Computed values

Within r²SCAN+rVV10, the band of the up-and-down vibration of H bonded to three Ru (one mode per cell) at the reacting site after the step RuCp2 → C10H9Ru* + H* (RuCp2 dissociates at a C-H bond of a ring) on Ru(0001) covered by a quarter monolayer of hcp-hollow O in a (2×2) structure (1.0 nm² supercell) (remark: such values missed their lab check in r2SCAN+rVV10; the product may have lower forms) is found to have a harm. freq. of 1203 cm⁻¹ and a harmonic wavenumber ν̃ of the deuterated analogue (D instead of H) of 852 cm⁻¹.